Relaxed structures from a DFT study of interstitial H in amorphous In-Ga-Zn oxide (In:Ga:Zn = 1:3:2)

They can include metastable forms and reference structures, such as a clean host or a free molecule. Learned potentials proposed many of the starting structures, and made any amorphous part.

A periodic cell (Ga36HIn12O96Zn24, charge +1), relaxed in r2SCAN:
169
Lattice="12.8171 0 0 0 12.8171 0 0 0 12.8171" pbc="T T T"
O 0.028 0.438 0.044
Ga 3.337 10.267 0.098
O 3.02 12.072 0.343
O 12.489 10.784 0.366
O 4.967 9.446 0.49
Ga 0.054 5.102 0.647
O 11.548 6.348 0.643
Ga 2.938 5.106 0.762
O 6.326 7.034 0.789
Zn 4.466 7.61 0.903
O 6.088 12.204 0.923
Ga 9.746 0.578 0.985
O 12.612 3.249 0.991
Ga 4.316 2.705 1.184
In 0.365 8.982 1.178
Ga 9.41 9.062 1.198
O 2.433 9.532 1.54
Zn 6.293 10.309 1.541
O 8.3 1.38 1.672
O 4.398 4.503 1.694
O 9.025 7.301 1.668
Ga 12.54 12.135 1.678
Zn 7.609 3.419 1.772
O 1.454 5.374 1.776
O 11.089 9.07 1.978
O 8.161 10.118 2.027
Zn 2.705 0.089 2.06
Ga 6.669 0.678 2.065
O 5.988 2.436 2.297
Ga 7.339 6.99 2.324
O 10.812 12.613 2.284
O 3.412 1.782 2.508
O 3.802 6.905 2.54
O 0.766 0.607 2.609
Ga 0.137 2.349 2.582
In 10.972 6.915 2.59
O 8.895 4.338 2.848
O 0.469 7.733 2.829
O 11.714 5.041 3.063
O 6.61 5.446 3.09
O 5.064 10.43 3.1
O 0.167 10.902 3.116
Ga 3.241 10.132 3.165
O 11.209 2.207 3.296
Ga 4.708 5.455 3.387
Ga 2.23 7.391 3.368
Ga 10.481 3.856 3.615
Zn 0.684 5.122 3.702
O 2.765 11.825 3.687
O 6.147 0.368 3.809
O 7.263 8.164 3.77
O 0.984 3.212 3.94
Ga 8.249 9.719 3.882
Ga 10.877 0.512 4.042
In 11.525 9.676 4.031
Ga 5.717 2.217 4.256
O 2.679 8.889 4.346
Ga 7.816 4.731 4.379
O 10.494 7.792 4.377
Ga 1.002 12.069 4.434
In 2.814 2.436 4.452
O 4.471 3.751 4.466
O 2.202 5.945 4.52
Ga 5.63 11.524 4.453
O 9.736 10.569 4.594
O 7.254 3.021 4.911
O 7.236 10.818 4.965
O 9.437 0.713 5.144
O 4.868 6.361 5.07
O 12.152 12.642 5.139
H 12.672 2.871 5.302
O 9.839 4.191 5.32
O 1.844 0.868 5.394
Zn 6.435 7.448 5.368
O 4.665 1.468 5.798
O 7.592 5.863 5.782
O 12.712 5.788 5.856
Zn 11.586 7.39 5.875
Zn 1.64 9.215 5.93
O 12.444 9.17 5.874
O 4.776 11.278 6.042
O 12.131 2.665 6.096
O 1.455 11.14 6.131
In 8.719 11.814 6.079
In 8.907 2.449 6.16
Ga 1.668 6.031 6.282
In 3.163 12.436 6.399
In 4.595 4.938 6.474
Zn 0.131 0.979 6.645
O 2.53 4.48 6.912
In 11.521 4.477 6.973
O 2.149 7.645 7.034
O 6.61 8.469 7.018
Zn 8.916 5.836 7.055
O 7.579 1.16 7.153
Ga 5.802 1.834 7.208
Zn 5.729 10.156 7.267
Zn 12.345 10.576 7.263
O 5.791 3.651 7.512
O 10.61 6.639 7.456
O 10.213 11.177 7.635
O 9.702 3.632 7.797
O 7.42 11.188 7.809
O 1.425 1.711 8.049
O 4.65 6.355 8.229
O 12.57 12.444 8.237
Ga 1.664 3.515 8.298
Ga 3.344 7.778 8.429
O 0.083 4.44 8.536
O 3.069 12.272 8.483
In 6.531 7.265 8.624
O 4.096 9.49 8.557
Ga 8.831 10.313 8.62
O 12.272 9.144 8.742
O 7.933 5.709 8.794
Ga 10.975 7.881 8.848
O 5.593 1.173 8.897
Ga 1.382 0.136 9.114
O 9.913 1.015 9.092
Zn 6.78 4.117 9.062
Ga 10.867 12.251 9.142
In 7.616 0.462 9.206
O 9.194 8.624 9.186
Ga 9.647 2.773 9.416
Zn 4.014 0.755 9.758
O 2.79 3.767 9.762
Ga 3.382 10.765 9.809
O 2.625 6.857 9.852
O 7.829 2.68 9.968
Zn 3.949 5.335 9.975
Zn 9.445 5.696 10.02
O 8.938 11.587 9.972
O 11.204 6.633 10.195
O 1.567 11.313 10.3
Zn 12.374 4.784 10.357
Zn 0.259 9.824 10.387
O 11.596 11.262 10.531
O 10.328 4.004 10.625
O 6.347 7.659 10.623
O 2.292 1.075 10.661
O 5.696 4.656 10.697
O 4.599 11.933 10.769
O 0.189 2.872 11.017
Zn 8.33 8.491 11.05
Ga 2.047 2.882 11.204
O 3.468 9.515 11.226
O 7.112 0.259 11.306
Zn 5.459 9.196 11.396
Zn 6.422 2.86 11.484
Ga 1.779 7.062 11.464
O 8.787 6.647 11.583
Ga 8.095 11.567 11.638
O 7.272 9.972 11.737
O 0.775 5.471 11.754
O 0.69 8.503 11.881
Zn 1.546 12.497 11.942
In 6.844 5.939 11.963
Zn 10.728 7.189 12.011
Ga 5.411 0.014 12.138
Ga 10.965 10.812 12.147
Zn 9.304 3.398 12.172
O 10.05 9.141 12.24
Ga 12.193 2.069 12.417
O 5.121 1.83 12.485
O 3.275 6.571 12.508
O 10.361 1.888 12.629
O 7.602 3.974 12.707
O 2.846 3.376 12.777
O 9.546 11.86 12.76

A periodic cell (Ga36HIn12O96Zn24, charge +1), relaxed in HSE06:
169
Lattice="12.8171 0 0 0 12.8171 0 0 0 12.8171" pbc="T T T"
O 0.012 0.426 0.035
Ga 3.348 10.265 0.097
O 2.997 12.056 0.34
O 12.46 10.786 0.377
O 4.967 9.43 0.488
Ga 0.044 5.084 0.641
O 11.487 6.265 0.634
Ga 2.928 5.097 0.764
O 6.326 7.008 0.792
Zn 4.468 7.593 0.916
O 6.064 12.216 0.929
Ga 9.729 0.582 0.977
O 12.611 3.235 0.998
Ga 4.311 2.702 1.189
In 0.376 9.006 1.176
Ga 9.412 9.037 1.199
O 2.436 9.535 1.534
Zn 6.283 10.32 1.533
O 8.281 1.367 1.67
O 4.37 4.488 1.713
O 9.023 7.287 1.682
Ga 12.514 12.138 1.681
Zn 7.607 3.405 1.771
O 1.441 5.351 1.767
O 11.094 9.042 1.966
O 8.159 10.094 2.008
Zn 2.682 0.073 2.051
Ga 6.648 0.687 2.069
O 5.98 2.44 2.313
Ga 7.335 6.974 2.325
O 10.794 12.631 2.285
O 3.403 1.763 2.487
O 0.749 0.602 2.599
Ga 0.125 2.34 2.586
O 3.8 6.888 2.552
In 10.984 6.899 2.571
O 0.484 7.721 2.778
O 8.888 4.311 2.869
O 11.711 5.039 3.087
O 6.603 5.433 3.092
O 5.05 10.434 3.091
O 0.136 10.902 3.12
Ga 3.236 10.125 3.16
O 11.206 2.209 3.311
Ga 4.704 5.432 3.391
Ga 2.226 7.386 3.361
Ga 10.48 3.857 3.63
Zn 0.696 5.101 3.686
O 2.74 11.809 3.671
O 6.114 0.372 3.801
O 7.246 8.157 3.758
O 0.996 3.195 3.93
Ga 8.229 9.709 3.857
Ga 10.877 0.521 4.048
In 11.517 9.65 4.018
Ga 5.716 2.205 4.284
O 2.665 8.884 4.332
In 2.812 2.401 4.413
Ga 7.803 4.71 4.375
O 10.528 7.768 4.353
Ga 5.62 11.525 4.44
Ga 0.997 12.051 4.437
O 4.449 3.712 4.478
O 2.175 5.959 4.528
O 9.728 10.514 4.593
O 7.253 3.01 4.934
O 7.244 10.851 4.9
O 4.87 6.305 5.078
O 12.164 12.66 5.132
O 9.448 0.694 5.173
H 12.714 2.887 5.303
O 9.855 4.155 5.337
O 1.878 0.853 5.388
Zn 6.429 7.416 5.356
O 7.631 5.87 5.745
O 4.702 1.445 5.836
O 12.708 5.788 5.892
Zn 11.59 7.39 5.876
Zn 1.64 9.213 5.923
O 12.444 9.176 5.855
O 4.765 11.255 6.02
O 12.179 2.679 6.095
O 1.46 11.143 6.132
In 8.742 11.77 6.051
In 8.912 2.44 6.169
Ga 1.658 6.042 6.289
In 3.173 12.421 6.402
In 4.565 4.915 6.489
Zn 0.159 0.987 6.637
O 2.521 4.506 6.936
In 11.527 4.465 6.971
Zn 8.923 5.875 7.042
O 2.146 7.65 7.041
O 6.566 8.421 7.015
O 7.603 1.202 7.217
Ga 5.819 1.844 7.239
Zn 5.743 10.137 7.236
Zn 12.344 10.574 7.259
O 5.785 3.663 7.522
O 10.608 6.668 7.462
O 10.245 11.204 7.642
O 7.465 11.119 7.7
O 9.732 3.619 7.799
O 1.452 1.719 8.043
O 4.626 6.352 8.236
O 12.592 12.464 8.247
Ga 1.657 3.519 8.302
Ga 3.331 7.785 8.439
O 0.068 4.418 8.542
O 3.085 12.281 8.479
In 6.498 7.247 8.627
O 4.084 9.494 8.563
Ga 8.851 10.342 8.604
O 12.296 9.146 8.732
O 7.934 5.728 8.774
Ga 10.984 7.904 8.848
O 5.62 1.215 8.941
Ga 1.401 0.15 9.109
Zn 6.798 4.126 9.063
Ga 10.898 12.274 9.134
O 9.958 1.038 9.17
O 9.225 8.668 9.191
In 7.654 0.559 9.263
Ga 9.69 2.799 9.426
Zn 4.025 0.752 9.754
O 2.774 3.776 9.769
Ga 3.386 10.774 9.812
O 2.625 6.877 9.871
O 8.871 11.634 9.933
O 7.868 2.714 9.989
Zn 3.939 5.338 9.972
Zn 9.45 5.723 10.003
O 11.203 6.66 10.191
O 1.571 11.322 10.287
Zn 12.374 4.794 10.358
Zn 0.261 9.832 10.382
O 11.555 11.236 10.52
O 10.338 4.037 10.63
O 6.354 7.665 10.611
O 2.288 1.083 10.654
O 5.711 4.679 10.697
O 4.598 11.95 10.781
O 0.187 2.874 11.04
Zn 8.335 8.506 11.028
Ga 2.04 2.883 11.205
O 3.479 9.534 11.226
O 7.121 0.283 11.336
Zn 5.465 9.201 11.392
Zn 6.416 2.901 11.505
Ga 1.775 7.065 11.478
O 8.778 6.658 11.568
Ga 8.089 11.577 11.621
O 7.274 9.985 11.721
O 0.762 5.485 11.76
O 0.692 8.509 11.893
Zn 1.545 12.505 11.934
In 6.855 5.954 11.959
Zn 10.721 7.181 12.014
Ga 5.421 0.033 12.139
Ga 10.95 10.809 12.149
Zn 9.319 3.428 12.175
O 10.044 9.138 12.247
Ga 12.186 2.061 12.427
O 5.125 1.843 12.494
O 3.26 6.567 12.526
O 10.357 1.905 12.649
O 7.611 3.994 12.715
O 9.54 11.873 12.739
O 2.85 3.379 12.768

A periodic cell (Ga36HIn12O96Zn24, charge +1), relaxed in r2SCAN:
169
Lattice="12.8171 0 0 0 12.8171 0 0 0 12.8171" pbc="T T T"
O 12.806 0.456 0.037
O 2.791 3.307 0.032
Ga 3.31 10.248 0.16
O 12.522 10.772 0.391
O 2.955 12.048 0.444
O 4.943 9.434 0.536
O 11.678 6.555 0.649
Ga 0.012 5.13 0.658
Ga 2.887 5.061 0.744
O 6.344 7.058 0.732
Ga 9.741 0.577 0.883
Zn 4.475 7.556 0.853
O 12.585 3.271 0.97
O 6.042 12.216 0.979
In 0.295 8.89 1.134
Ga 9.366 9.065 1.16
Ga 4.319 2.693 1.272
O 8.99 7.293 1.637
O 2.354 9.532 1.588
Zn 6.243 10.327 1.591
O 8.332 1.338 1.693
Zn 7.788 3.342 1.659
Ga 12.545 12.148 1.682
O 4.289 4.496 1.771
O 1.429 5.462 1.75
O 11.035 9.098 1.982
O 8.127 10.116 2.011
Ga 6.676 0.694 2.085
Zn 2.715 0.119 2.151
O 10.799 12.637 2.213
O 6.041 2.477 2.266
Ga 7.288 7.026 2.302
O 3.825 7.001 2.541
O 0.767 0.639 2.616
Ga 0.118 2.379 2.586
In 10.908 6.933 2.579
O 3.519 1.753 2.682
O 0.429 7.779 2.884
O 8.855 4.284 2.989
O 11.691 5.061 2.986
O 6.498 5.506 3.045
O 4.95 10.508 3.094
Ga 3.14 10.188 3.207
O 0.09 10.976 3.19
O 11.194 2.234 3.288
Ga 2.218 7.453 3.312
Ga 4.58 5.498 3.433
Ga 10.503 3.889 3.669
Zn 0.682 5.163 3.666
O 6.106 0.401 3.82
O 7.249 8.177 3.762
O 2.687 11.879 3.833
Ga 10.761 0.535 3.944
O 0.991 3.264 3.905
Ga 8.226 9.742 3.866
In 11.485 9.659 4.027
Ga 5.597 2.216 4.198
Ga 7.595 4.726 4.299
O 2.311 5.938 4.406
O 10.453 7.769 4.38
O 2.636 8.911 4.375
O 4.435 3.758 4.508
Ga 5.563 11.559 4.456
Ga 0.886 12.139 4.49
In 2.741 2.47 4.589
O 9.703 10.573 4.614
O 7.136 3.027 4.914
O 7.183 10.855 4.887
O 9.324 0.713 5.039
O 4.899 6.344 5.125
O 12.034 12.786 5.126
Zn 6.491 7.419 5.37
O 10.191 4.005 5.477
O 1.68 0.952 5.589
O 0.037 5.804 5.724
O 7.676 5.809 5.739
O 4.57 1.444 5.817
Zn 11.579 7.338 5.837
O 12.399 9.122 5.863
Zn 1.574 9.229 5.934
In 8.781 2.422 6.082
O 4.737 11.286 6.061
In 8.625 11.846 6.069
Ga 1.827 6.075 6.17
O 1.302 11.157 6.178
In 3.08 12.404 6.375
In 4.753 4.897 6.522
Zn 12.662 0.987 6.66
O 2.639 4.504 6.856
In 11.744 4.524 6.898
O 2.183 7.664 7.005
O 6.546 8.418 7.011
O 7.56 1.001 7.128
Zn 8.953 5.556 7.075
Ga 5.781 1.723 7.199
Zn 5.723 10.129 7.234
Zn 12.269 10.525 7.261
O 10.687 6.482 7.427
O 11.624 2.498 7.502
O 5.842 3.543 7.568
O 10.286 11.187 7.626
O 7.47 11.016 7.695
O 9.017 3.56 7.819
O 4.654 6.354 8.239
O 1.267 1.998 8.288
O 12.567 12.563 8.319
H 0.313 2.22 8.408
Ga 1.855 3.83 8.395
Ga 3.361 7.782 8.418
O 0.278 4.743 8.512
O 3.002 12.368 8.469
In 6.542 7.238 8.634
O 4.056 9.521 8.568
Ga 8.884 10.261 8.553
O 12.294 9.092 8.714
Ga 10.314 2.686 8.833
O 7.961 5.753 8.81
Ga 11.016 7.795 8.807
O 5.602 1.066 8.889
Zn 7.117 3.969 8.953
O 9.267 8.58 9.136
Ga 1.362 0.094 9.2
Ga 10.838 12.213 9.187
In 7.678 0.624 9.32
O 9.886 0.982 9.266
Zn 4.027 0.735 9.785
O 2.634 6.865 9.843
O 2.901 3.817 9.883
Ga 3.384 10.735 9.874
O 8.928 11.532 9.918
Zn 9.498 5.598 9.998
Zn 4.051 5.442 10.101
O 7.687 2.607 10.215
O 11.25 6.6 10.189
O 10.444 3.885 10.261
Zn 12.384 4.801 10.332
O 1.577 11.284 10.331
Zn 0.263 9.778 10.364
O 11.617 11.208 10.53
O 6.381 7.656 10.626
O 2.279 1.058 10.681
O 5.731 4.726 10.723
O 4.542 11.937 10.832
O 0.19 2.865 10.982
Zn 8.352 8.445 10.981
Ga 2.042 2.865 11.234
O 3.473 9.49 11.284
O 7.124 0.154 11.353
Ga 1.774 7.032 11.45
Zn 6.225 2.974 11.524
O 8.862 6.618 11.534
Zn 5.48 9.145 11.463
Zn 9.084 3.031 11.562
Ga 8.119 11.472 11.595
O 0.774 5.444 11.763
O 7.312 9.888 11.782
O 0.697 8.482 11.856
In 6.948 5.899 11.976
Zn 10.742 7.198 11.978
Zn 1.538 12.488 12.003
Ga 5.436 0.011 12.167
O 10.069 9.133 12.227
Ga 11.001 10.79 12.163
Ga 12.145 2.095 12.39
O 5.058 1.811 12.526
O 10.317 1.886 12.524
O 3.283 6.504 12.471
O 7.684 3.944 12.657
O 9.56 11.826 12.719

A periodic cell (Ga36HIn12O96Zn24, charge +1), relaxed in HSE06:
169
Lattice="12.8171 0 0 0 12.8171 0 0 0 12.8171" pbc="T T T"
O 12.804 0.454 0.037
O 2.802 3.315 0.024
Ga 3.335 10.261 0.16
O 12.493 10.786 0.396
O 2.946 12.045 0.434
O 4.955 9.428 0.533
O 11.584 6.416 0.638
Ga 0.016 5.1 0.652
O 6.347 7.044 0.741
Ga 2.889 5.059 0.755
Ga 9.725 0.576 0.875
Zn 4.481 7.553 0.873
O 12.58 3.25 0.988
O 6.038 12.232 0.97
In 0.33 8.951 1.148
Ga 9.378 9.046 1.169
Ga 4.32 2.692 1.271
O 2.377 9.552 1.585
Zn 6.243 10.346 1.583
O 8.316 1.334 1.679
Zn 7.792 3.342 1.661
O 8.994 7.29 1.659
Ga 12.519 12.158 1.683
O 4.289 4.487 1.776
O 1.422 5.417 1.753
O 11.055 9.07 1.968
O 8.132 10.099 1.997
Zn 2.692 0.106 2.14
Ga 6.66 0.708 2.08
O 10.781 12.657 2.216
O 6.036 2.483 2.28
Ga 7.294 7.022 2.307
O 0.75 0.629 2.613
O 3.506 1.738 2.65
Ga 0.114 2.372 2.599
In 10.933 6.913 2.558
O 3.826 6.975 2.552
O 0.458 7.762 2.82
O 8.864 4.261 3.002
O 11.698 5.061 3.044
O 6.514 5.498 3.045
O 4.95 10.524 3.092
Ga 3.15 10.183 3.208
O 0.059 10.971 3.187
O 11.2 2.237 3.312
Ga 2.224 7.44 3.314
Ga 4.601 5.476 3.431
Ga 10.507 3.889 3.693
Zn 0.704 5.13 3.672
O 6.092 0.411 3.809
O 7.234 8.181 3.756
Ga 8.207 9.741 3.849
O 2.666 11.864 3.816
O 1.014 3.235 3.907
Ga 10.764 0.545 3.951
In 11.47 9.64 4.016
Ga 5.618 2.221 4.22
Ga 7.609 4.721 4.3
O 10.486 7.75 4.35
O 2.292 5.954 4.429
O 2.631 8.907 4.362
O 4.42 3.732 4.509
Ga 5.56 11.575 4.451
Ga 0.88 12.117 4.488
In 2.756 2.419 4.552
O 9.694 10.532 4.614
O 7.191 10.892 4.842
O 7.15 3.031 4.93
O 9.341 0.702 5.07
O 4.923 6.294 5.124
O 12.046 12.795 5.119
Zn 6.501 7.398 5.37
O 10.197 3.978 5.499
O 1.708 0.933 5.586
O 7.732 5.83 5.703
O 4.6 1.437 5.823
O 0.033 5.792 5.753
Zn 11.576 7.325 5.828
O 12.396 9.114 5.841
Zn 1.573 9.22 5.926
O 4.73 11.282 6.048
In 8.644 11.82 6.044
In 8.783 2.413 6.097
Ga 1.81 6.083 6.189
O 1.3 11.149 6.173
In 3.073 12.38 6.381
In 4.715 4.886 6.533
Zn 12.668 0.979 6.66
O 2.63 4.533 6.888
In 11.74 4.525 6.912
O 2.179 7.669 7.017
O 6.498 8.384 7.02
Zn 8.957 5.555 7.074
O 7.566 1.015 7.157
Ga 5.79 1.732 7.21
Zn 5.725 10.117 7.215
Zn 12.256 10.493 7.255
O 10.69 6.487 7.432
O 11.641 2.509 7.519
O 5.839 3.558 7.557
O 7.507 10.961 7.62
O 10.309 11.196 7.628
O 9.029 3.556 7.823
O 4.631 6.354 8.248
O 1.267 2.014 8.284
O 12.573 12.588 8.335
H 0.31 2.23 8.37
Ga 1.841 3.837 8.406
Ga 3.348 7.791 8.432
O 0.267 4.744 8.521
Ga 8.904 10.273 8.54
O 2.997 12.38 8.463
In 6.515 7.217 8.638
O 4.036 9.531 8.577
O 12.308 9.082 8.711
Ga 10.326 2.695 8.843
O 7.954 5.76 8.795
Ga 11.02 7.798 8.809
O 5.613 1.099 8.905
Zn 7.125 3.971 8.939
O 9.289 8.603 9.134
Ga 1.366 0.112 9.2
Ga 10.848 12.227 9.181
In 7.692 0.675 9.334
O 9.901 0.995 9.281
Zn 4.027 0.737 9.772
O 2.887 3.827 9.889
O 2.637 6.892 9.87
Ga 3.38 10.748 9.88
O 8.897 11.563 9.879
Zn 9.493 5.612 9.99
Zn 4.039 5.445 10.104
O 7.697 2.634 10.224
O 11.239 6.612 10.192
O 10.44 3.898 10.261
Zn 12.38 4.817 10.339
O 1.575 11.295 10.324
Zn 0.261 9.784 10.366
O 11.588 11.191 10.522
O 6.379 7.661 10.614
O 2.269 1.072 10.672
O 5.728 4.751 10.741
O 4.537 11.957 10.834
O 0.188 2.878 11.012
Zn 8.35 8.451 10.961
Ga 2.036 2.874 11.239
O 7.128 0.167 11.345
O 3.484 9.515 11.289
Zn 6.234 3.004 11.532
O 8.842 6.624 11.521
Ga 1.77 7.039 11.473
Zn 5.486 9.155 11.453
Zn 9.096 3.058 11.577
Ga 8.12 11.485 11.566
O 7.312 9.906 11.738
O 0.772 5.456 11.769
O 0.692 8.488 11.882
In 6.947 5.912 11.978
Zn 10.725 7.186 11.988
Zn 1.541 12.501 11.995
Ga 5.447 0.032 12.157
O 10.062 9.128 12.237
Ga 10.985 10.784 12.159
Ga 12.141 2.089 12.403
O 5.074 1.825 12.531
O 10.316 1.887 12.532
O 3.268 6.514 12.5
O 7.69 3.964 12.664
O 9.553 11.834 12.698

A periodic cell (Ga36HIn12O96Zn24, charge +1), relaxed in r2SCAN:
169
Lattice="12.8171 0 0 0 12.8171 0 0 0 12.8171" pbc="T T T"
Ga 3.269 10.248 0.12
O 12.528 10.732 0.435
O 2.907 12.039 0.395
O 4.918 9.459 0.499
O 11.732 6.599 0.648
Ga 0.028 5.128 0.655
Ga 2.905 5.101 0.764
O 6.322 7.071 0.756
Ga 9.75 0.58 0.907
O 12.606 3.265 0.93
Zn 4.455 7.603 0.89
O 6.032 12.207 0.984
In 0.294 8.815 1.11
Ga 4.331 2.71 1.243
Ga 9.344 9.034 1.181
O 8.988 7.258 1.64
O 2.345 9.499 1.558
Zn 6.236 10.312 1.573
O 8.317 1.342 1.675
Zn 7.765 3.348 1.664
Ga 12.531 12.134 1.691
O 4.307 4.505 1.776
O 1.43 5.433 1.774
O 11.023 9.078 1.983
O 8.119 10.097 2.025
Zn 2.681 0.096 2.107
Ga 6.668 0.693 2.078
O 10.787 12.616 2.243
O 6.033 2.473 2.286
Ga 7.288 7.01 2.312
O 0.756 0.649 2.542
Ga 0.11 2.38 2.548
O 3.466 1.756 2.575
In 10.905 6.912 2.577
O 3.812 6.991 2.566
O 11.695 5.042 2.939
O 0.423 7.772 2.902
O 8.859 4.293 2.966
O 6.519 5.485 3.056
O 4.949 10.46 3.08
O 11.173 2.229 3.216
Ga 3.133 10.153 3.172
O 0.037 11.017 3.256
Ga 4.617 5.498 3.43
Ga 2.207 7.433 3.361
Ga 10.503 3.878 3.631
Zn 0.662 5.151 3.69
O 6.093 0.382 3.806
O 7.246 8.162 3.77
O 2.67 11.836 3.761
O 0.933 3.236 3.93
Ga 8.217 9.726 3.885
Ga 10.824 0.55 3.969
In 11.478 9.627 4.009
Ga 5.664 2.201 4.241
Ga 7.631 4.715 4.314
In 2.777 2.519 4.442
O 2.283 5.921 4.446
O 10.444 7.742 4.378
O 2.626 8.915 4.385
Ga 5.532 11.539 4.43
O 4.475 3.742 4.495
Ga 0.915 12.13 4.526
O 9.699 10.518 4.684
O 7.2 3.011 4.934
O 7.167 10.868 4.861
O 9.351 0.697 5.026
O 4.907 6.318 5.129
O 12.145 0.158 5.171
O 1.835 0.946 5.401
O 10.204 3.991 5.438
Zn 6.493 7.396 5.379
O 0 5.762 5.736
O 7.718 5.829 5.723
O 4.656 1.438 5.832
Zn 11.568 7.297 5.827
O 12.43 9.072 5.819
Zn 1.608 9.279 5.965
O 4.715 11.269 6.042
In 8.591 11.867 6.045
In 8.867 2.409 6.104
Ga 1.78 6.048 6.217
O 1.302 11.21 6.239
In 3.13 12.479 6.418
Zn 0.16 1.386 6.471
In 4.685 4.877 6.527
O 2.598 4.474 6.858
In 11.687 4.495 6.921
O 2.155 7.661 7.008
O 6.544 8.407 7.012
O 7.614 1.005 7.149
Zn 8.926 5.583 7.111
Ga 5.841 1.752 7.206
Zn 5.708 10.112 7.209
Zn 12.099 10.337 7.224
O 11.523 2.423 7.445
O 10.677 6.479 7.44
O 5.857 3.573 7.559
O 7.503 10.977 7.647
O 10.36 11.197 7.711
O 9.039 3.6 7.824
O 1.486 1.797 7.977
O 4.63 6.348 8.222
Ga 1.774 3.594 8.312
Ga 3.338 7.785 8.416
H 12.192 1.053 8.503
O 0.255 4.628 8.487
Ga 8.894 10.241 8.538
O 3.083 12.338 8.503
In 6.503 7.241 8.644
O 4.057 9.512 8.552
O 12.313 9.028 8.709
O 12.433 0.147 8.795
O 7.942 5.774 8.835
Ga 11.009 7.758 8.838
O 5.637 1.097 8.895
Ga 10.295 2.698 8.862
Zn 7.071 4.01 8.984
Ga 1.473 0.282 9.183
O 9.275 8.575 9.153
In 7.677 0.673 9.361
O 9.841 1.008 9.357
Ga 10.722 12.183 9.355
Zn 4.084 0.761 9.82
O 2.847 3.78 9.801
O 2.631 6.858 9.84
Ga 3.364 10.777 9.827
O 8.893 11.52 9.916
Zn 3.997 5.377 10.001
Zn 9.476 5.576 10.027
O 7.677 2.656 10.231
O 11.239 6.565 10.213
O 10.44 3.88 10.294
Zn 12.408 4.775 10.315
Zn 0.284 9.79 10.347
O 1.543 11.346 10.264
O 6.364 7.677 10.631
O 11.556 11.071 10.557
O 2.34 1.109 10.701
O 5.693 4.739 10.706
O 4.574 11.933 10.829
O 0.202 2.847 10.964
Zn 8.336 8.448 10.992
Ga 2.05 2.917 11.233
O 3.439 9.521 11.235
O 7.145 0.172 11.382
Ga 1.776 7.031 11.442
Zn 5.447 9.182 11.427
Zn 6.208 2.999 11.529
O 8.833 6.613 11.546
Zn 9.066 3.042 11.598
Ga 8.118 11.475 11.622
O 0.785 5.432 11.756
O 0.698 8.484 11.829
O 7.296 9.898 11.785
In 6.897 5.921 11.978
Zn 10.71 7.17 11.997
Zn 1.491 12.486 11.954
Ga 5.443 0.007 12.173
Ga 11.002 10.739 12.227
O 10.037 9.103 12.255
Ga 12.135 2.08 12.361
O 5.069 1.811 12.521
O 10.306 1.9 12.547
O 3.257 6.564 12.514
O 7.648 3.969 12.667
O 9.575 11.83 12.722
O 12.737 0.411 12.8
O 2.839 3.371 12.816
